Computed values

amorphous Zr68Al32 oxide by r2SCAN+rVV10 (remark: a learned potential made the glass) → specific heat capacity in the harmonic approximation at 500 K 0.621 J/(g K), specific heat capacity in the harmonic approximation at 600 K 0.645 J/(g K)
tantalum aluminum zirconium oxide glass (Al/(Ta+Al+Zr) = 0.37, Zr/(Ta+Al+Zr) = 0.24) by r2SCAN+rVV10 (remark: a learned potential made the glass) → specific heat capacity in the harmonic approximation at 100 K 0.150 J/(g K), specific heat capacity in the harmonic approximation at 150 K 0.234 J/(g K), specific heat capacity in the harmonic approximation at 200 K 0.302 J/(g K), specific heat capacity in the harmonic approximation at 250 K 0.356 J/(g K), specific heat capacity in the harmonic approximation at 300 K 0.396 J/(g K), specific heat capacity in the harmonic approximation at 400 K 0.451 J/(g K)
boron phosphorus aluminum lithium oxide glass (P/(B+P+Al+Li) = 0.22, Al/(B+P+Al+Li) = 0.18, Li/(B+P+Al+Li) = 0.08) by r2SCAN+rVV10 (remark: a learned potential made the glass) → specific heat capacity in the harmonic approximation at 500 K 1.12 J/(g K), specific heat capacity in the harmonic approximation at 600 K 1.20 J/(g K)
aluminum hafnium oxide glass (Hf/(Al+Hf) = 0.5) by r2SCAN+rVV10 (remark: a learned potential made the glass) → specific heat capacity in the harmonic approximation at 100 K 0.133 J/(g K), specific heat capacity in the harmonic approximation at 150 K 0.211 J/(g K), specific heat capacity in the harmonic approximation at 200 K 0.277 J/(g K), specific heat capacity in the harmonic approximation at 250 K 0.329 J/(g K), specific heat capacity in the harmonic approximation at 300 K 0.369 J/(g K), specific heat capacity in the harmonic approximation at 400 K 0.422 J/(g K)
Te-Sb glass (39 at.% Sb, balance Te) by r2SCAN+rVV10 (remark: a learned potential made the glass) → specific heat capacity in the harmonic approximation at 500 K 0.197 J/(g K), specific heat capacity in the harmonic approximation at 600 K 0.198 J/(g K)
Se-Ge-P glass (36 at.% Ge and 11 at.% P, balance Se) by r2SCAN+rVV10 (remark: a learned potential made the glass) → specific heat capacity in the harmonic approximation at 100 K 0.227 J/(g K), specific heat capacity in the harmonic approximation at 150 K 0.277 J/(g K), specific heat capacity in the harmonic approximation at 200 K 0.303 J/(g K), specific heat capacity in the harmonic approximation at 250 K 0.318 J/(g K), specific heat capacity in the harmonic approximation at 300 K 0.327 J/(g K), specific heat capacity in the harmonic approximation at 400 K 0.336 J/(g K)
SiMgON glass (37.2 at.% Si, 5.6 at.% Mg, 11.4 at.% O and 45.7 at.% N) by r2SCAN+rVV10 (remark: a learned potential made the glass) → specific heat capacity in the harmonic approximation at 500 K 0.970 J/(g K), specific heat capacity in the harmonic approximation at 600 K 1.04 J/(g K)
ITZO glass (Zn:In:Sn = 64:18:18) by r2SCAN+rVV10 (remark: a learned potential made the glass) → specific heat capacity in the harmonic approximation at 100 K 0.200 J/(g K), specific heat capacity in the harmonic approximation at 150 K 0.286 J/(g K), specific heat capacity in the harmonic approximation at 200 K 0.351 J/(g K), specific heat capacity in the harmonic approximation at 250 K 0.398 J/(g K), specific heat capacity in the harmonic approximation at 300 K 0.432 J/(g K), specific heat capacity in the harmonic approximation at 400 K 0.473 J/(g K)
indium tin zinc zirconium oxide glass (Sn/(In+Sn+Zn+Zr) = 0.29, Zn/(In+Sn+Zn+Zr) = 0.29, Zr/(In+Sn+Zn+Zr) = 0.08) by r2SCAN+rVV10 (remark: a learned potential made the glass) → specific heat capacity in the harmonic approximation at 100 K 0.177 J/(g K), specific heat capacity in the harmonic approximation at 150 K 0.259 J/(g K), specific heat capacity in the harmonic approximation at 200 K 0.321 J/(g K), specific heat capacity in the harmonic approximation at 250 K 0.367 J/(g K), specific heat capacity in the harmonic approximation at 300 K 0.399 J/(g K), specific heat capacity in the harmonic approximation at 400 K 0.439 J/(g K)
HfSrON glass (27.9 at.% Hf, 10.9 at.% Sr, 50.2 at.% O and 11 at.% N) by r2SCAN+rVV10 (remark: a learned potential made the glass) → specific heat capacity in the harmonic approximation at 100 K 0.133 J/(g K), specific heat capacity in the harmonic approximation at 150 K 0.188 J/(g K), specific heat capacity in the harmonic approximation at 200 K 0.230 J/(g K), specific heat capacity in the harmonic approximation at 250 K 0.261 J/(g K), specific heat capacity in the harmonic approximation at 300 K 0.283 J/(g K), specific heat capacity in the harmonic approximation at 400 K 0.312 J/(g K)
glassy Co-Fe-Nb (30 at.% Fe and 11 at.% Nb, balance Co) by r²SCAN (remark: a learned potential made the glass) → specific heat capacity in the harmonic approximation at 100 K 0.226 J/(g K), specific heat capacity in the harmonic approximation at 150 K 0.302 J/(g K), specific heat capacity in the harmonic approximation at 200 K 0.340 J/(g K), specific heat capacity in the harmonic approximation at 250 K 0.361 J/(g K), specific heat capacity in the harmonic approximation at 300 K 0.373 J/(g K), specific heat capacity in the harmonic approximation at 400 K 0.386 J/(g K)
S-Te-Ge-Sb glass (27 at.% Te, 20 at.% Ge and 5 at.% Sb, balance S) by r2SCAN+rVV10 (remark: a learned potential made the glass) → specific heat capacity in the harmonic approximation at 100 K 0.215 J/(g K), specific heat capacity in the harmonic approximation at 150 K 0.265 J/(g K), specific heat capacity in the harmonic approximation at 200 K 0.295 J/(g K), specific heat capacity in the harmonic approximation at 250 K 0.313 J/(g K), specific heat capacity in the harmonic approximation at 300 K 0.324 J/(g K), specific heat capacity in the harmonic approximation at 400 K 0.336 J/(g K)
AlSiON glass (39.7 at.% Al, 4.9 at.% Si, 27.7 at.% O and 27.7 at.% N) by r2SCAN+rVV10 (remark: a learned potential made the glass) → specific heat capacity in the harmonic approximation at 500 K 1.00 J/(g K), specific heat capacity in the harmonic approximation at 600 K 1.06 J/(g K)
SiC0.176 glass (2.364 g/cc) by r2SCAN+rVV10 (remark: a learned potential made the glass) → specific heat capacity in the harmonic approximation at 100 K 0.270 J/(g K), specific heat capacity in the harmonic approximation at 150 K 0.443 J/(g K), specific heat capacity in the harmonic approximation at 200 K 0.575 J/(g K), specific heat capacity in the harmonic approximation at 250 K 0.670 J/(g K), specific heat capacity in the harmonic approximation at 300 K 0.738 J/(g K), specific heat capacity in the harmonic approximation at 400 K 0.822 J/(g K)
Zr-Si-O glass (cation ratio Zr:Si = 67:33) by r2SCAN+rVV10 (remark: a learned potential made the glass) → specific heat capacity in the harmonic approximation at 100 K 0.195 J/(g K), specific heat capacity in the harmonic approximation at 150 K 0.306 J/(g K), specific heat capacity in the harmonic approximation at 200 K 0.394 J/(g K), specific heat capacity in the harmonic approximation at 250 K 0.461 J/(g K), specific heat capacity in the harmonic approximation at 300 K 0.513 J/(g K), specific heat capacity in the harmonic approximation at 400 K 0.583 J/(g K)
glassy Fe-Co-Ta-B (18 at.% Co, 18 at.% Ta and 10 at.% B, balance Fe) by r²SCAN (remark: a learned potential made the glass) → specific heat capacity in the harmonic approximation at 100 K 0.177 J/(g K), specific heat capacity in the harmonic approximation at 150 K 0.236 J/(g K), specific heat capacity in the harmonic approximation at 200 K 0.269 J/(g K), specific heat capacity in the harmonic approximation at 250 K 0.288 J/(g K), specific heat capacity in the harmonic approximation at 300 K 0.300 J/(g K), specific heat capacity in the harmonic approximation at 400 K 0.314 J/(g K)